SbPO4 in P21/m; r²SCAN; net magnetic moment: 0.00 μB per atom
AcBO3 in R3m; r²SCAN; net magnetic moment: 0.00 μB per atom
Ni4Be3 in P4/mmm, no. 123; r²SCAN; net magnetic moment: 0.00 μB per atom
Ni2ScSbO6 in R3, no. 146; r2SCAN+U; net magnetic moment: 0.00 μB per atom
YThC2 in R-3m, no. 166; r²SCAN; net magnetic moment: 0.23 μB per atom
Ca2RhCuH6 in Fm-3m, no. 225; r²SCAN; net magnetic moment: 0.00 μB per atom
potassium metatitanate (K2TiO3) in Cmcm, no. 63; r2SCAN+rVV10; net magnetic moment: 0.00 μB per atom
CuAlTeSe in Pmm2; HSE06; net magnetic moment: 0.00 μB per atom
YbBeF4 in I41/a; r²SCAN; net magnetic moment: 0.00 μB per atom
La2Al in I4/mcm, no. 140; PBE; net magnetic moment: 0.00 μB per atom
LaIrGe in P-6m2; PBE; net magnetic moment: 0.00 μB per atom
Bi7Ta3O18 in C2/m, no. 12; r²SCAN; net magnetic moment: 0.00 μB per atom
PbPtF8 in P1, no. 1; r²SCAN; net magnetic moment: 0.00 μB per atom
Au3BSe3 in R3c, no. 161; r2SCAN+rVV10; net magnetic moment: 0.00 μB per atom
Co2ZnB2 in Cmmm, no. 65; r2SCAN+rVV10; net magnetic moment: 0.00 μB per atom
SrBiI in Imm2; r2SCAN+rVV10; net magnetic moment: 0.00 μB per atom
NiGeSe in P21/c, no. 14; r²SCAN; net magnetic moment: 0.00 μB per atom
sodium ditungstate (Na2W2O7) in Cmc21, no. 36; r2SCAN+rVV10; net magnetic moment: 0.00 μB per atom
Sr2AlSiC6 in P-6m2, no. 187; PBEsol; net magnetic moment: 0.00 μB per atom
RbAlSi in P63/mmc; r2SCAN+rVV10; net magnetic moment: 0.00 μB per atom
SrCuSb in P63/mmc, no. 194; r2SCAN+rVV10; net magnetic moment: 0.00 μB per atom
Zr2NiSi2 in I4/mmm, no. 139; r²SCAN; net magnetic moment: 0.00 μB per atom
ScSn2 in I41/amd; r²SCAN; net magnetic moment: 0.00 μB per atom
HgGa4As4Se in R3m, no. 160; r2SCAN+rVV10; net magnetic moment: 0.00 μB per atom
Sn3Mo4Te8Cl6 in P312; r2SCAN+rVV10; net magnetic moment: 0.00 μB per atom
BaPdTe in P213, no. 198; r²SCAN; net magnetic moment: 0.00 μB per atom
NbCoP2 in P63/mmc, no. 194; r²SCAN; net magnetic moment: 0.00 μB per atom
MgZr in P4/mmm, no. 123; r²SCAN; net magnetic moment: 0.00 μB per atom
SrOs2Ge2 in I4/mmm, no. 139; r²SCAN; net magnetic moment: 0.00 μB per atom
MgRh2Al in Fm-3m, no. 225; r²SCAN; net magnetic moment: 0.00 μB per atom
Li4Pd2HF in P-6m2; r²SCAN; net magnetic moment: 0.00 μB per atom
MoSi in Pm-3m, no. 221; PBEsol; net magnetic moment: 0.00 μB per atom